{"formula": "(100)-oriented monoclinic La3GaSi surface", "sg": "P2_1/m", "case": "slab thickness = 13.7 Å", "xc": "BLYP", "E_vac − EF [eV]": 3.17}
{"formula": "(110)-oriented tetragonal Sc2CoIn surface", "sg": "P4/mmm", "case": "slab thickness = 6.7 Å", "xc": "r²SCAN", "E_vac − EF [eV]": 4.03}
{"formula": "(100)-oriented orthorhombic Pt3Si surface", "sg": "Pnma", "case": "slab thickness = 11.0 Å", "xc": "GGA-PBEsol", "E_vac − EF [eV]": 5.00}
{"formula": "(100)-oriented monoclinic Au3Ag8 surface", "sg": "C2/m", "case": "slab thickness = 8.7 Å", "xc": "GGA-PBEsol", "E_vac − EF [eV]": 4.40}
{"formula": "(11-20)-oriented trigonal CoPt2Ni2Si4 surface", "sg": "P3m1", "case": "slab thickness = 7.8 Å", "xc": "r2SCAN+rVV10", "E_vac − EF [eV]": 5.03}
{"formula": "MoPtPd", "case": "(110) film, ca. 11 Å thick, in the ordered crystal's own setting, outermost Pd sites occupied by Ni", "xc": "r²SCAN", "E_vac − EF [eV]": 5.11}
{"formula": "(11-20)-oriented rhombohedral YScSe2 surface", "sg": "R3m", "case": "slab thickness = 3.8 Å", "xc": "r²SCAN", "E_vac − EF [eV]": 3.66}
{"formula": "Cu2MoCl6", "case": "neutral vacancy on the Cu sublattice (V_Cu) in a sheet, 36-atom simulation cell", "xc": "GGA-PBEsol", "remark": "doubtful", "E_vac − EF [eV]": 5.68}
{"formula": "(10-10)-oriented trigonal Ti3TaSn2 surface", "sg": "P-3m1", "case": "slab thickness = 12.1 Å", "xc": "r²SCAN", "E_vac − EF [eV]": 4.23}
{"formula": "Zr3Pt2PdZn3", "sg": "P-62m", "case": "(10-10) surface, 12.4 Å film", "xc": "GGA-PBEsol", "E_vac − EF [eV]": 4.12}
{"formula": "CoSn4", "sg": "Ccce", "case": "(010) surface, 11.5 Å film", "xc": "vdW-DF3-opt1", "E_vac − EF [eV]": 4.39}
{"formula": "(001)-oriented monoclinic SrIrO4 surface", "sg": "C2/c", "case": "slab thickness = 5.1 Å", "xc": "GGA-PBEsol", "E_vac − EF [eV]": 4.88}
{"formula": "Ba4SrZn5", "sg": "P4/mmm", "case": "(101) surface, 11.6 Å film", "xc": "HSE", "E_vac − EF [eV]": 2.78}
{"formula": "Y5AuTe4", "case": "(001) film, film thickness ~9 Å, plane indexed on the ordered lattice", "xc": "optB88-vdW", "E_vac − EF [eV]": 3.43}
{"formula": "(11-20)-oriented hexagonal Ti4SiC2S surface", "sg": "P-6m2", "case": "slab thickness = 7.7 Å", "xc": "r2SCAN+D3(BJ)-ATM", "E_vac − EF [eV]": 3.48}
{"formula": "cadmium dichloride (CdCl2)", "case": "neutral vacancy on the Cd sublattice (V_Cd) in a sheet, 36-atom simulation cell", "xc": "WC", "E_vac − EF [eV]": 7.95}